First-principles data

- amorphous SiBCN containing 8 atomic percent hydrogen (modeled as Si28B24N54C8H10), reaction B-C + H2O → B-OH + H-C of one molecule with one B-C bond, at one 1.61 Å bond picked as typical, with the attacked B bonded to 2 N and 1 C, and the leaving C to 1 B and 3 Si at angles of 102°, 110° and 132° to the bond, with the molecule beside it, before it reacts: r²SCAN+rVV10 (remark: the glass is a bond-switching model) attacked-B Bader charge 2.17 e, net atomic charge of the leaving C from Bader analysis -2.75 e, Bader charge on the O atom of the molecule -1.27 e, net atomic charge of the transferred H from Bader analysis 0.61 e
- B- and P-doped silica glass with B:P:Si = 3:2:14 (simulated as Si28B6P4O75), reaction B-O + H2O → B-OH + H-O of one molecule with one B-O bond, at one 1.37 Å bond picked as typical, with the attacked B bonded to 3 O, and the leaving O to 1 B and 1 Si at an angle of 138° to the bond, in the product: r²SCAN+rVV10 (remark: the glass is a bond-switching model) attacked-B Bader charge 2.43 e, net atomic charge of the leaving O from Bader analysis -1.47 e, Bader charge on the O atom of the molecule -1.45 e, net atomic charge of the transferred H from Bader analysis 0.67 e